First-principles data

formula & space group & system & method & result \\
\hline
Ba3RuH6O & P4/mbm, No. 127 & - & DFT (r2SCAN) & frequency of the most intense infrared-active mode 1486 cm^-1; IIR of the most intense line 4828 km/mol per formula unit; total IR intensity per unit volume 79.12 km/mol per Å³; fraction of the total IR intensity in the strongest line 38 %; frequency of the highest optical mode at q = 0 neglecting LO–TO splitting 1816 cm^-1 \\
Li3Cu3In6Sn2S14 & P1, No. 1 & - & hybrid DFT (HSE06) & calculated energy gap 2.01 eV \\
Ba2Nb3O9 & P-3m1 & - & DFT (r2SCAN) & shear modulus G 113 GPa; elastic modulus 283 GPa \\
Cu2ZnPdO4 & Cmmm, No. 65 & - & r2SCAN+U & formation enthalpy -0.96 eV/atom \\
Ca7O6S & R-3, No. 148 & - & DFT (r2SCAN) & formation enthalpy -3.02 eV/atom \\
Ag2Sr3Si2Te8 & I-42d & temperature: 300 & Boltzmann equation in PET-MAD, on a structure that the potential relaxed and DFT didn't & MLIP-BTE average phonon linewidth normalized by frequency at 300 K 12.27 % \\
MgAl2Se4 & I-4, No. 82 & - & r2SCAN+rVV10 & density 3.72 g/cm³; ΔE vs. competing phases -20 meV atom⁻¹; E_coh 4.03 eV/atom \\
In4Al3P7 & I-4m2, No. 119 & - & DFT (r2SCAN) & V/N 23.4 Å3/atom \\